Computed values

[r²SCAN] the Σ99 (771)[1-10] symmetric tilt grain boundary in rock-salt MgO (remark: not checked against measurements; a lower structure may exist; the work of separation may be too high; may not be converged; may depend on the cell's size): W_sep (work of separation) = 2.26 J m-2
[r²SCAN] fcc Cu(111)/O (28.6 atoms/nm²)/fcc Cu(111) interface, listed from the bottom up, close-packed rows parallel, the two leads twinned (remark: this method missed its lab check; an idealized interface; the parted faces rebuild; a lower structure may exist): W_sep at the weakest cut = 1.22 J m-2